Calculated properties

Compound  Symmetry  Functional  Cohesive energy correction ΔE_coh from AFQMC [eV/atom]
Cd₂CuInS₄  I4̄2m  AFQMC on cohesion (against r2SCAN)  0.05
α-lithium magnesium nitride  F4̄3m  AFQMC on cohesion (against r2SCAN)  -0.01
wurtzite zinc selenide  P6₃mc  AFQMC on cohesion (against r2SCAN)  0.02
AlCdGaS₄  I4̄  AFQMC on cohesion (against r2SCAN+rVV10)  -0.06
chalcopyrite copper gallium telluride  -  AFQMC on cohesion (against r2SCAN+rVV10)  -0.15
BaCl₆Sn₂  C2/m  AFQMC on cohesion (against r2SCAN+rVV10)  -0.06
Li₄O₅W  I4  AFQMC on cohesion (against r2SCAN)  0.03
Be₂SSe  P4̄m2  AFQMC on cohesion (against r2SCAN)  -0.02